compound; system; functional; remark; average change in bond vectors upon doping, cation layer 1 counted from the surface near the dopants [angstrom]; average change in bond vectors upon doping, cation layer 2 counted from the surface near the dopants [angstrom]; average change in bond vectors upon doping, cation layer 3 counted from the surface near the dopants [angstrom]; average change in bond vectors upon doping, cation layer 4 counted from the surface near the dopants [angstrom]; average change in bond vectors upon doping, cation layer 5 counted from the surface near the dopants [angstrom]; average change in bond vectors upon doping, cation layer 6 counted from the surface near the dopants [angstrom]
m-ZrO₂ (111) slab in vacuum (P21/c, 6 cation layers); Zr-site Y doping in the outermost metal layer, 2 Y and 1 vacant O site per 49 Å² of film, uncapped; r2SCAN+rVV10; not checked against measurements; 0.42; 0.17; 0.04; 0.01; 0.01; 0.00